First-principles data

We ran HSE06 on r2SCAN geometries on an O atom (bonded to 1 In and 2 Ga at 1.84 to 2.14 Å) in amorphous InGaZnO4 (cooled at 270 K/ps) (defect-free, quenched sample 7) (remark: such values missed their lab check; a learned potential made the glass) and found that its quadrupole coupling C_Q of ¹⁷O is 5.91 MHz.
When an O atom (bonded to 1 In and 2 Ga; 3.73 Å from the defect) at interstitial H (charge -1; as a hydroxyl; nearest metals Zn at 2.4 Å, Ga at 2.5 Å, In at 2.5 Å, In at 3.0 Å and Ga at 3.2 Å) in amorphous 2:2:1 indium-gallium-zinc oxide is calculated with HSE06 on r2SCAN geometries (remark: such values missed their lab check; a learned potential made the glass; it may ionize in a larger cell; metals trap two of the electrons, and in HSE06 such forms are almost never as stable as charge +1; the sign means little, as η is near 1), the quadrupole coupling C_Q of ¹⁷O is 4.10 MHz.
We ran HSE06 on r2SCAN geometries on an O atom (bonded to 3 In; 3.23 Å from the defect) at an O vacancy holding one H (charge -1; as H on metal; the missing O was bonded to 3 In; nearest metals In at 2.1 Å, In at 2.2 Å, In at 2.3 Å, In at 2.6 Å and In at 3.6 Å) in amorphous 10:1:1 indium-gallium-zinc oxide (remark: such values missed their lab check; a learned potential made the glass; it may ionize in a larger cell; metals trap two of the electrons, and in HSE06 such forms are almost never as stable as charge +1) and found that its quadrupole coupling C_Q of ¹⁷O is 3.94 MHz.
When an O atom (neighbours Ga at 1.86 Å (which has 4 O), Zn at 2.04 Å (4 O), In at 2.13 Å (4 O), In at 2.46 Å (6 O); 2.4 Å from the defect) at an O vacancy holding one H (charge +1; as H on metal; the missing O was bonded to 1 In, 1 Ga and 2 Zn; nearest metals Zn at 2.0 Å, Zn at 2.0 Å, In at 2.2 Å, Ga at 2.5 Å and Zn at 3.4 Å) in amorphous 1:1:2 indium-gallium-zinc oxide is calculated with HSE06 on r2SCAN geometries (remark: such values missed their lab check; a learned potential made the glass), the quadrupole coupling C_Q of ¹⁷O is 4.16 MHz and the field-gradient asymmetry η is 0.18.
When an O atom (bonded to 3 Ga at 1.91 to 2.02 Å) in amorphous Ga2O3 (defect-free, melt-quenched sample 2) is calculated with LAK on r2SCAN geometries (remark: such values missed their lab check; a learned potential made the glass), the quadrupole coupling C_Q of ¹⁷O is 5.15 MHz.
We ran r²SCAN on an O atom (bonded to 3 In at 2.04 to 2.16 Å) in amorphous 3:1:2 indium-gallium-zinc oxide (defect-free, melt-quenched sample 4) (remark: such values missed their lab check; a learned potential made the glass) and found that its quadrupole coupling C_Q of ¹⁷O is 5.02 MHz and its field-gradient asymmetry η is 0.36.
When an O atom (bonded to 2 In and 1 Ga; 3.48 Å from the defect) at interstitial H (charge -1; as a hydroxyl; nearest metals In at 2.6 Å, In at 2.8 Å, Zn at 2.8 Å, In at 2.9 Å and Zn at 3.0 Å) in amorphous 4:2:3 indium-gallium-zinc oxide is calculated with LAK on r2SCAN geometries (remark: such values missed their lab check; a learned potential made the glass; it may ionize in a larger cell; metals trap two of the electrons, and in HSE06 such forms are almost never as stable as charge +1), the quadrupole coupling C_Q of ¹⁷O is 4.41 MHz.